DFT results

Crystal & Space group & System & Method & Result \\
\hline
Sr3Ni2O5 & Immm & - & r2SCAN+U & shortest Ni–O bond length 1.89 Å; shortest Sr–O bond length 2.52 Å \\
rutile manganese(II) fluoride & - & at T = 300 K & r2SCAN+U & cubic-to-harmonic force ratio in percent at classical thermal displacements 23; percentage contribution of four-phonon processes to the scattering of heat-carrying phonons 16; tunnelling contribution as a percentage of thermal conductivity 5 \\
CsBeCl3 & C2/m & - & r2SCAN+rVV10 & Cs a-axis RMS displacement at 298 K 0.167 Å; √⟨u_b²⟩ of Cs at 298 K 0.172 Å; root-mean-square displacement of cesium along the c axis at 298 K 0.163 Å; Be a-axis RMS displacement at 298 K 0.154 Å; √⟨u_b²⟩ of Be at 298 K 0.137 Å; root-mean-square displacement of beryllium along the c axis at 298 K 0.160 Å \\
ZnBe3Se4 & P-43m & electron carriers & HSE06+SOC & S (300 K, doping 1e+18 cm⁻³) -489 μV K⁻¹; S (300 K, doping 1e+19 cm⁻³) -293 μV K⁻¹; S (300 K, doping 1e+20 cm⁻³) -117 μV K⁻¹; S (300 K, doping 1e+21 cm⁻³) -29 μV K⁻¹ \\